Calculated properties

[ωB97X-D3(BJ)] protonolysis channel of the gas-phase NbBr5 + HN(CH3)2 reaction leading to Nb(N(CH3)2)Br4 + HBr: Nb-Br distance (reacting bond in the first reactant) = 2.45 Å, Nb-Br Mayer bond order (reacting bond in the first reactant) = 1.16, Hirshfeld charge on the Nb in the first reactant = 0.61 e, H-N distance (reacting bond in the second reactant) = 1.01 Å, H-N Mayer bond order (reacting bond in the second reactant) = 0.98